DFT results

With RPBE on rescaled rev-vdW-DF2 geometries, we obtain for Mg substituting for one Rh atom at a depth of 2.2 Å in Rh(111) (remark: the same calculation in rev-vdW-DF2 missed its lab check on pure metals) a substitution energy E<sub>sub</sub> (Mg on the Rh site, elemental solid reference states) of -0.96 eV and an energy of the impurity at this site relative to the same kind of site 4.3 Å deep (negative means more stable here) of -0.37 eV.
Calculations on N substituting for one Ru atom at a depth of 3.0 Å in Ru(10-10) (N moves off-site on relaxation) with RPBE on rescaled rev-vdW-DF2 geometries (remark: the same calculation in rev-vdW-DF2 missed its lab check on pure metals) yield a ΔE for host + NH<sub>3</sub>(g) → host with N in place of one Ru + 3/2 H<sub>2</sub>(g) + Ru(s) of 4.22 eV and an energy of the impurity at this site relative to the same kind of site 4.6 Å deep (negative means more stable here) of -0.09 eV.
With BEEF-vdW on rescaled rev-vdW-DF2 geometries, we obtain for the P_Ti defect 4.7 Å beneath the Si-terminated (111) surface of C54-TiSi<sub>2</sub> (lattice parameters a < b < c) (remark: the same calculation in rev-vdW-DF2 missed its lab check on pure metals; the clean surface is partly reconstructed) a ΔE for host + PH<sub>3</sub>(g) → host with P in place of one Ti + 3/2 H<sub>2</sub>(g) + Ti(s) of 3.88 eV.
Calculations on B in place of one Mo atom 2.3 Å below the Mo/Si-terminated tetragonal MoSi2(110) surface (B relaxes off the site) with BEEF-vdW on rescaled rev-vdW-DF2 geometries (remark: the same calculation in rev-vdW-DF2 missed its lab check on pure metals; metastable, as the impurity lies lower away from the site) yield a ΔE for host + BH<sub>3</sub>(g) → host with B in place of one Mo + 3/2 H<sub>2</sub>(g) + Mo(s) of 3.62 eV.
Calculations on Cu(111) with one top-layer Cu atom replaced by Hf with rev-vdW-DF2 (remark: this method missed its lab check on pure metals) yield a substitution energy E<sub>sub</sub> (Hf on the Cu site, elemental solid reference states) of 0.27 eV and an energy of the impurity at this site relative to the same kind of site 4.1 Å deep (negative means more stable here) of -0.01 eV.
With rev-vdW-DF2, we obtain for bromine replacing one silicon atom in the topmost atomic plane of the nickel/silicon-terminated (010) surface of NiSi (lattice constants ordered b < a < c, bromine displaced from the site upon relaxation) (remark: this method missed its lab check on pure metals) a Br_Si defect formation energy with chemical potentials fixed by gas-phase HBr minus ½ H<sub>2</sub> for Br and the elemental solid for Si of -0.84 eV and an energy of the impurity at this site relative to the same kind of site 5.0 Å deep (negative means more stable here) of -3.94 eV.
Calculations on Ta substituting for one Ir atom at a depth of 1.8 Å in Ir(100) with RPBE on rescaled rev-vdW-DF2 geometries (remark: the same calculation in rev-vdW-DF2 missed its lab check on pure metals; the real surface reconstructs, unlike this one) yield a substitution energy E<sub>sub</sub> (Ta on the Ir site, elemental solid reference states) of -2.41 eV and an energy of the impurity at this site relative to the same kind of site 3.8 Å deep (negative means more stable here) of -0.52 eV.
Calculations on Al substituting for one Mo atom at a depth of 5.2 Å in Mo(111) with RPBE on rescaled rev-vdW-DF2 geometries (remark: the same calculation in rev-vdW-DF2 missed its lab check on pure metals) yield a substitution energy E<sub>sub</sub> (Al on the Mo site, elemental solid reference states) of -0.09 eV.